Simulation summary

PdBi(11-20) surface (P6_3/mmc, No. 194), 6.4 Å slab / PET-MAD-S 1.6 (machine-learned potential) / surface formation energy: 0.80 J/m^2
PtCo2Fe(110) surface (Pmmm, No. 47), 6.3 Å slab / PBE (remark: doubtful: it includes the strain energy of another functional's geometry) / surface formation energy: 2.09 J/m^2
Al3CoTaTi(010) surface (Amm2, No. 38), 7.3 Å slab / PBEsol / surface formation energy: 2.19 J/m^2
ordered Ga0.8Al0.2Sb(100) surface (Imm2, No. 44), 8.8 Å slab / MACE-MPA-0 (machine-learned potential) / surface formation energy: 0.44 J/m^2
ordered ZnSe0.5Te0.5(11-20) surface (R3m, No. 160), 4.1 Å slab / PBEsol / surface formation energy: 0.27 J/m^2
Sn2CuAu(001) surface (Pnnm, No. 58), 4.4 Å slab / PBE / surface formation energy: 0.65 J/m^2
beta-silicon nitride(0001) surface, 5.8 Å slab / SevenNet-0+D3(BJ) (machine-learned potential) / surface formation energy: 3.02 J/m^2; vs measured: Si3N4 (phase not stated): mean surface energy 1.8 J/m² (powder, clean, not oxidised)
BiSb3Se2Te4(010) surface (Cm, No. 8), 4.2 Å slab / PBE / surface formation energy: 0.14 J/m^2
TaNb2CN2 (Imm2), (010) surface, 8.8 Å film / PET-MAD-S 1.6 (machine-learned potential) / surface formation energy: 1.35 J/m^2
HfZrCN (R3m), (11-20) surface, 9.8 Å film / vdW-DF (remark: doubtful: it includes the strain energy of another functional's geometry) / surface formation energy: 3.11 J/m^2
ordered Hf0.5Ti0.5O2(100) surface (P-42_1m, No. 113), 9.4 Å slab / LDA (remark: doubtful: it includes the strain energy of another functional's geometry) / surface formation energy: 1.27 J/m^2
phenacite-type germanium nitride(0001) surface, 4.6 Å slab / PET-OMat-S (machine-learned potential) / surface formation energy: 2.00 J/m^2
TaPbSe2 (P-6m2), (11-20) surface, 3.5 Å film / PET-OMAD-S (machine-learned potential) / surface formation energy: 0.91 J/m^2
ordered Ta2Se0.5S0.5(110) surface (P4mm, No. 99), 4.7 Å slab / PBEsol / surface formation energy: 1.67 J/m^2
Co2CaP2(100) surface (I4/mmm, No. 139), 5.7 Å slab / LDA / surface formation energy: 1.74 J/m^2
AlInSc2N4(11-20) surface (R-3m, No. 166), 7.9 Å slab / PET-OMat-S (machine-learned potential) / surface formation energy: 2.06 J/m^2